Simulation summary

With rVV10, we obtain for CaH2Te2 (P-3m1) a formation energy of -0.4 eV/atom. With DFT-HSE06, we obtain for Cs2Ca2AsSb (#99) (remark: doubtful: it includes the strain energy of another functional's geometry) a formation energy of -0.9 eV/atom. Calculations on Al2PAs (R-3m) with DFT-r2SCAN yield a formation energy of -0.4 eV/atom. Calculations on LuAlO3 (R3m) with DFT-PBEsol yield a formation energy of -3.2 eV/atom. With DFT-PBEsol, we obtain for Zr5Al2C2N (R-3m) a formation energy of -1.0 eV/atom. With SevenNet-0 (machine-learned potential), we obtain for KBi2NbO6 (#12) a formation energy of -1.9 eV/atom. Calculations on MnIrNiAl (#47) with DFT-HSE06 (remark: doubtful: it relaxed to a cell whose proportions differ from the given one's by over 8%) yield a formation energy of -0.7 eV/atom. With optB88-vdW, we obtain for InGaAlS3 (#8) (remark: doubtful: it includes the strain energy of another functional's geometry) a formation energy of -0.8 eV/atom. With DFT-PBEsol, we obtain for TiMo3S2Se6 (#156) (remark: doubtful: it includes the strain energy of another functional's geometry) a formation energy of -0.8 eV/atom. Calculations on PtAu8 (#139) with DFT-HSE06 yield a formation energy of 0.0 eV/atom. With rev-vdW-DF2, we obtain for CdInN (#129) a formation energy of 0.4 eV/atom. With MACE-MPA-0 (machine-learned potential), we obtain for CsAlCl2Br2 (R3m) a formation energy of -1.3 eV/atom. With AM05, we obtain for V3C (#62) (remark: doubtful: it includes the strain energy of another functional's geometry) a formation energy of -0.4 eV/atom. Calculations on MnFe2Ni8 (#12) with PET-OMat-S (machine-learned potential) yield a formation energy of -0.1 eV/atom. With r2SCAN+SOC, we obtain for PoCl2 (Fm-3m) (remark: doubtful: it includes the strain energy of another functional's geometry) a formation energy of -0.5 eV/atom. Calculations on Ag7Al (#69) with DFT-HSE06 yield a formation energy of 0.0 eV/atom.